According to r²SCAN shifted to the HSE06 gap+SOC, ordered CsI<sub>0.2</sub>Br<sub>0.8</sub> in I4/mmm has an onset of direct absorption at 1 per μm of 5.06 eV, a calculated onset above band gap of 0.41 eV, an onset of direct absorption at 10 per μm of 5.78 eV, a direct absorption at 589 nm of 0.00 per μm and an efficiency of an ideal solar cell 0.5 μm thick by direct absorption of 0.0 %.
At the r²SCAN+rVV10 shifted to the HSE06 gap level, Pb<sub>2</sub>CdI<sub>6</sub> in P-31m shows an onset of direct absorption at 1 per μm of 3.32 eV, a calculated onset above band gap of 0.27 eV, an onset of direct absorption at 10 per μm of 3.84 eV, a direct absorption at 589 nm of 0.00 per μm and an efficiency of an ideal solar cell 0.5 μm thick by direct absorption of 1.9 %.
According to r²SCAN+rVV10 shifted to the HSE06 gap, InBr<sub>2</sub>Cl in C2 has an onset of direct absorption at 1 per μm of 4.17 eV, a calculated onset above band gap of 0.31 eV, an onset of direct absorption at 10 per μm of 4.58 eV, a direct absorption at 589 nm of 0.00 per μm and an efficiency of an ideal solar cell 0.5 μm thick by direct absorption of 0.0 %.
According to r²SCAN+rVV10 shifted to the HSE06 gap, Tl2CdBr2Cl2 in Ama2 has an onset of direct absorption at 1 per μm of 3.99 eV, a calculated onset above band gap of 0.24 eV, an onset of direct absorption at 10 per μm of 4.53 eV, a direct absorption at 589 nm of 0.00 per μm and an efficiency of an ideal solar cell 0.5 μm thick by direct absorption of 0.1 %.
According to r²SCAN shifted to the HSE06 gap, K<sub>3</sub>CuF<sub>6</sub> in P-1 has an onset of direct absorption at 1 per μm of 4.38 eV, a calculated onset above band gap of 0.00 eV, an onset of direct absorption at 10 per μm of 4.41 eV, a direct absorption at 589 nm of 0.00 per μm and an efficiency of an ideal solar cell 0.5 μm thick by direct absorption of 0.0 %.
According to r²SCAN+U shifted to the HSE06 gap, Mg6NiFeO8 in Pmmm has an onset of direct absorption at 1 per μm of 4.51 eV, a calculated onset above band gap of 1.27 eV, an onset of direct absorption at 10 per μm of 4.65 eV, a direct absorption at 589 nm of 0.00 per μm and an efficiency of an ideal solar cell 0.5 μm thick by direct absorption of 0.2 %.
At the r²SCAN+rVV10 shifted to the HSE06 gap level, C<sub>2</sub>H<sub>6</sub>Cl<sub>4</sub>STe in P2<sub>1</sub>/c shows an onset of direct absorption at 1 per μm of 3.34 eV, a calculated onset above band gap of 0.11 eV, an onset of direct absorption at 10 per μm of 3.55 eV, a direct absorption at 589 nm of 0.00 per μm and an efficiency of an ideal solar cell 0.5 μm thick by direct absorption of 2.0 %.
At the r²SCAN+rVV10 shifted to the HSE06 gap level, CsHg<sub>2</sub>PuBr<sub>8</sub> in P-1 shows an onset of direct absorption at 1 per μm of 3.46 eV, a calculated onset above band gap of 0.64 eV, an onset of direct absorption at 10 per μm of 4.89 eV, a direct absorption at 589 nm of 0.00 per μm and an efficiency of an ideal solar cell 0.5 μm thick by direct absorption of 2.2 %.
According to r²SCAN+rVV10 shifted to the HSE06 gap, ScH<sub>2</sub>Br<sub>3</sub> in P6<sub>3</sub>/mmc has an onset of direct absorption at 1 per μm of 3.49 eV, a calculated onset above band gap of 0.48 eV, an onset of direct absorption at 10 per μm of 3.84 eV, a direct absorption at 589 nm of 0.00 per μm and an efficiency of an ideal solar cell 0.5 μm thick by direct absorption of 1.1 %.
At the r²SCAN+rVV10 shifted to the HSE06 gap level, RbSb2Cl7 in P-1 shows an onset of direct absorption at 1 per μm of 4.34 eV, a calculated onset above band gap of 0.12 eV, an onset of direct absorption at 10 per μm of 4.64 eV, a direct absorption at 589 nm of 0.00 per μm and an efficiency of an ideal solar cell 0.5 μm thick by direct absorption of 0.0 %.
At the r²SCAN+rVV10 shifted to the HSE06 gap level, C<sub>12</sub>H<sub>20</sub>N<sub>2</sub>O<sub>2</sub>S in P2<sub>1</sub> shows an onset of direct absorption at 1 per μm of 5.45 eV, a calculated onset above band gap of 0.02 eV, an onset of direct absorption at 10 per μm of 5.45 eV, a direct absorption at 589 nm of 0.00 per μm and an efficiency of an ideal solar cell 0.5 μm thick by direct absorption of 0.0 %.
At the r²SCAN shifted to the HSE06 gap level, Rb<sub>2</sub>Mg(CO<sub>3</sub>)<sub>2</sub> in R-3m shows an onset of direct absorption at 1 per μm of 7.53 eV, a calculated onset above band gap of 1.22 eV, an onset of direct absorption at 10 per μm of 8.18 eV, a direct absorption at 589 nm of 0.00 per μm and an efficiency of an ideal solar cell 0.5 μm thick by direct absorption of 0.0 %.
According to r²SCAN shifted to the HSE06 gap, orthorhombic F9K5Th in Cmc21, orthorhombic has an onset of direct absorption at 1 per μm of 8.39 eV, a calculated onset above band gap of 0.19 eV, an onset of direct absorption at 10 per μm of 9.21 eV, a direct absorption at 589 nm of 0.00 per μm and an efficiency of an ideal solar cell 0.5 μm thick by direct absorption of 0.0 %.
According to r²SCAN shifted to the HSE06 gap, Rb3Ca2H7 in I4/mmm has an onset of direct absorption at 1 per μm of 4.37 eV, a calculated onset above band gap of 0.01 eV, an onset of direct absorption at 10 per μm of 4.78 eV, a direct absorption at 589 nm of 0.00 per μm and an efficiency of an ideal solar cell 0.5 μm thick by direct absorption of 0.0 %.
At the r²SCAN shifted to the HSE06 gap level, Bi2MgTiO6 in P21/c shows an onset of direct absorption at 1 per μm of 3.75 eV, a calculated onset above band gap of 0.36 eV, an onset of direct absorption at 10 per μm of 3.93 eV, a direct absorption at 589 nm of 0.00 per μm and an efficiency of an ideal solar cell 0.5 μm thick by direct absorption of 0.6 %.
According to r²SCAN+rVV10 shifted to the HSE06 gap, K<sub>2</sub>Cu<sub>2</sub>MgCl<sub>6</sub> in C2/m has an onset of direct absorption at 1 per μm of 3.98 eV, a calculated onset above band gap of 0.23 eV, an onset of direct absorption at 10 per μm of 4.93 eV, a direct absorption at 589 nm of 0.00 per μm and an efficiency of an ideal solar cell 0.5 μm thick by direct absorption of 0.1 %.
According to r²SCAN+rVV10 shifted to the HSE06 gap, Na<sub>3</sub>GaSe<sub>3</sub> in P2<sub>1</sub>/c has an onset of direct absorption at 1 per μm of 3.31 eV, a calculated onset above band gap of 0.07 eV, an onset of direct absorption at 10 per μm of 3.78 eV, a direct absorption at 589 nm of 0.00 per μm and an efficiency of an ideal solar cell 0.5 μm thick by direct absorption of 2.2 %.
At the r²SCAN shifted to the HSE06 gap level, monoclinic Ca<sub>2</sub>Nb<sub>2</sub>O<sub>7</sub> shows an onset of direct absorption at 1 per μm of 4.81 eV, a calculated onset above band gap of 0.20 eV, an onset of direct absorption at 10 per μm of 5.11 eV, a direct absorption at 589 nm of 0.00 per μm and an efficiency of an ideal solar cell 0.5 μm thick by direct absorption of 0.0 %.
According to r²SCAN shifted to the HSE06 gap, Na4SiO4 in P-1 has an onset of direct absorption at 1 per μm of 5.82 eV, a calculated onset above band gap of 0.78 eV, an onset of direct absorption at 10 per μm of 6.23 eV, a direct absorption at 589 nm of 0.00 per μm and an efficiency of an ideal solar cell 0.5 μm thick by direct absorption of 0.0 %.
At the r²SCAN shifted to the HSE06 gap level, Sr<sub>5</sub>Nb<sub>4</sub>O<sub>15</sub> in P-3m1 shows an onset of direct absorption at 1 per μm of 4.66 eV, a calculated onset above band gap of 0.60 eV, an onset of direct absorption at 10 per μm of 4.88 eV, a direct absorption at 589 nm of 0.00 per μm and an efficiency of an ideal solar cell 0.5 μm thick by direct absorption of 0.0 %.
According to r²SCAN+rVV10 shifted to the HSE06 gap, Cs<sub>4</sub>HTeI in I4mm has an onset of direct absorption at 1 per μm of 2.95 eV, a calculated onset above band gap of 0.05 eV, an onset of direct absorption at 10 per μm of 3.69 eV, a direct absorption at 589 nm of 0.00 per μm and an efficiency of an ideal solar cell 0.5 μm thick by direct absorption of 4.9 %.
At the r²SCAN shifted to the HSE06 gap level, RbPaTiO<sub>5</sub> in C2/c shows an onset of direct absorption at 1 per μm of 5.42 eV, a calculated onset above band gap of 0.28 eV, an onset of direct absorption at 10 per μm of 5.70 eV, a direct absorption at 589 nm of 0.00 per μm and an efficiency of an ideal solar cell 0.5 μm thick by direct absorption of 0.0 %.
At the r²SCAN+rVV10 shifted to the HSE06 gap level, C<sub>14</sub>H<sub>8</sub>Cd<sub>3</sub>N<sub>10</sub>S<sub>6</sub> in P-1 shows an onset of direct absorption at 1 per μm of 3.79 eV, a calculated onset above band gap of 0.11 eV, an onset of direct absorption at 10 per μm of 5.41 eV, a direct absorption at 589 nm of 0.00 per μm and an efficiency of an ideal solar cell 0.5 μm thick by direct absorption of 0.4 %.
At the r²SCAN+rVV10 shifted to the HSE06 gap level, triclinic C12H9AgN4O3 in P-1 shows an onset of direct absorption at 1 per μm of 3.53 eV, a calculated onset above band gap of 0.05 eV, an onset of direct absorption at 10 per μm of 4.03 eV, a direct absorption at 589 nm of 0.00 per μm and an efficiency of an ideal solar cell 0.5 μm thick by direct absorption of 1.1 %.